monoclinic GeInKO6Si in #5 was studied in PBEsol+D3, where its me* equals 0.38 mₑ.